Formula	Space group	Case	Functional	Result
Ca$_6$AlSnO$_2$	Fm-3m, cubic	-	DFT (r2SCAN)	D$_{calc}$ 3.088 g/cm^3; average nearest-neighbour interatomic distance 2.613 Å; cell parameter a 9.653 Å; average nearest-neighbor distance at the 12-coordinate Sn site 3.413 Å
UPtIn	P-62m, hexagonal	(10-10) biaxial strain, ε = +3%	DFT (r2SCAN)	calculated band gap 0.00 eV